Computed values

1. wurtzite GaN with 4.17% B on the cation sublattice, (0001) film at +2% biaxial strain, one quasi-random Ga46B2N48 cell, lowest unconstrained path found for polarization reversal in 48 formula units: HSE06 on r²SCAN+rVV10 geometries (remark: not checked against measurements) switching barrier 97.9 meV per formula unit
2. polar o-Hf<sub>0.5</sub>Zr<sub>0.5</sub>O<sub>2</sub> (Pca2_1) with a cation sublattice that is 12.5% Nb and 3.12% vacant, the vacancies compensating the Nb, stress-free, one quasi-random Zr14Hf13Nb4O64 cell, lowest unconstrained path found for polarization reversal in 32 formula units: DFT (LDA) (remark: not checked against measurements) switching barrier 41.0 meV per formula unit
3. wurtzite GaN with 16.7% Sc on the cation sublattice, the Sc atoms filling neighboring basal planes in turn, stress-free, Ga40Sc8N48 cell, lowest unconstrained path found for polarization reversal in 48 formula units: r²SCAN+rVV10 (remark: not checked against measurements) switching barrier 98.2 meV per formula unit
4. HfO<sub>2</sub> in space group Pca2₁ (No. 29), (011) film at +2% biaxial strain, uniform polarization reversal with the polar and spacer layers swapping roles: r²SCAN+rVV10 (remark: not checked against measurements) switching barrier 85.1 meV per formula unit, spontaneous polarization (half the charge switched along c) 48.2 μC/cm², spontaneous polarization (normal to the film) 33.4 μC/cm²
5. polar orthorhombic (Pca21) ZrO2 with Ce on 6.25% of the cation sites, (111) film at 0% biaxial strain, one quasi-random Zr30Ce2O64 cell, lowest unconstrained path found for polarization reversal in 32 formula units: DFT (PBEsol) (remark: not checked against measurements) switching barrier 29.4 meV per formula unit
6. wurtzite Ga<sub>0.75</sub>Sc<sub>0.25</sub>N with 12.5% Gd on the cation sublattice, stress-free, one quasi-random Ga30Sc12Gd6N48 cell, lowest unconstrained path found for polarization reversal in 48 formula units: HSE06 on r²SCAN+rVV10 geometries (remark: not checked against measurements) switching barrier 63.1 meV per formula unit
7. Pca2₁ Hf<sub>0.5</sub>Zr<sub>0.5</sub>O<sub>2</sub> with 6.25% Sc on cation sites, compensated by vacancies on 1.56% of O sites, (111) film at -1% biaxial strain, one quasi-random Hf15Zr15Sc2O63 cell, uniform polarization reversal with oxygen crossing the cation planes, through Pbcm: r²SCAN+rVV10 (remark: not checked against measurements) switching barrier 145.4 meV per formula unit, energy of the reversed state relative to the start, with the dopants left in place 5.8 meV per formula unit, spontaneous polarization (half the charge switched along c) 66.0 μC/cm², spontaneous polarization (normal to the film) 38.8 μC/cm²
8. wurtzite Al<sub>0.67</sub>Sc<sub>0.33</sub>N with 16.7% In on the cation sublattice, stress-free, one quasi-random Al24Sc16In8N48 cell, uniform polarization reversal through the layered hexagonal structure: DFT (PBEsol) (remark: not checked against measurements) switching barrier 95.5 meV per formula unit, energy of the reversed state relative to the start, with the dopants left in place 2.4 meV per formula unit, spontaneous polarization (half the charge switched along c) 108.8 μC/cm²
9. HfO<sub>2</sub>:(Al,Ta) in the polar Pca2₁ phase, on 3.12% and 3.12% of cation sites respectively, stress-free, one quasi-random Hf30AlTaO64 cell, uniform polarization reversal through the tetragonal structure: HSE06 on r²SCAN+rVV10 geometries (remark: not checked against measurements; the tetragonal structure is distorted) switching barrier 59.4 meV per formula unit
10. polar orthorhombic (Pca21) HfO<sub>2</sub> with Zr on 50% of the cation sites, stress-free, one quasi-random Hf16Zr16O64 cell, lowest unconstrained path found for polarization reversal in 32 formula units: r²SCAN+rVV10 (remark: not checked against measurements) switching barrier 56.8 meV per formula unit
11. Pca2₁ ZrO<sub>2</sub> with 6.25% Co on cation sites, compensated by vacancies on 3.12% of O sites, stress-free, one quasi-random Zr30Co2O62 cell, uniform polarization reversal with the polar and spacer layers swapping roles: DFT (r2SCAN) (remark: not checked against measurements) switching barrier 45.1 meV per formula unit, energy of the reversed state relative to the start, with the dopants left in place 40.8 meV per formula unit, spontaneous polarization (half the charge switched along c) 43.0 μC/cm²
12. polar orthorhombic (Pca21) ZrO2, (111) film at -1% biaxial strain, uniform polarization reversal through the tetragonal structure: r²SCAN+rVV10 (remark: not checked against measurements) switching barrier 41.5 meV per formula unit, spontaneous polarization (half the charge switched along c) 56.0 μC/cm², spontaneous polarization (normal to the film) 33.0 μC/cm²